Calculations on C22H26Br2CuN2O4 (P-1) with r2SCAN+rVV10 yield an average N Bader charge of -0.71 e, an average H Bader charge of 0.07 e, an average Cu Bader charge of 1.15 e, an average C Bader charge of 0.12 e, an average O Bader charge of -0.99 e and an average Br Bader charge of -0.10 e.